Computed values

Si3H8 adsorbed on Si-terminated tetragonal MoSi2(112) precovered with 8.1 Cl per nm² (1.24 nm² cell) was studied in rev-vdW-DF2 (remark: the surface itself rearranges; the layer has a lower arrangement that the search missed; may include a further rebuilding of the surface), where its longest Si-H bond length within the adsorbate equals 1.50 Å and its Si-Si bond length within the adsorbate equals 2.35 Å.